DFT results

## reactant complex for gas-phase oxidative addition of Si2H6 to MoCl4 to give Mo(SiH3)2Cl4, triplet multiplicity
ωB97X-D3(BJ) results
Si-Si distance (bond that the reaction breaks): 2.33 Å
Si-Si Mayer bond order (bond that the reaction breaks): 0.92
Mo-Si distance (shorter bond that the reaction forms): 3.19 Å
Mo-Si Mayer bond order (shorter bond that the reaction forms): 0.18
Mo-Si distance (longer bond that the reaction forms): 4.01 Å
Mo-Si Mayer bond order (longer bond that the reaction forms): 0.00

## surface reaction MoCl2(ads) + H(ads) → MoCl(ads) + HCl(ads) on Mo(321)
RPBE//rev-vdW-DF2 results
remark: this method puts whole depositions too far uphill
reaction energy (each species adsorbed separately): 2.31 eV